Simulation summary

With r2SCAN, we obtain for the (010) facet of orthorhombic LiCaN (Pnma, No. 62) (5.4 Å thick film) a surface energy of 1.2 J/m2.